First-principles data

At the DFT-r2SCAN level, B1 NbC shows a vibrational free energy at 50 K of 70 meV/atom, a vibrational free energy at 100 K of 69 meV/atom, a vibrational free energy at 200 K of 60 meV/atom, a vibrational free energy at 298 K of 45 meV/atom, a vibrational free energy at 600 K of -37 meV/atom and a vibrational free energy at 1000 K of -200 meV/atom.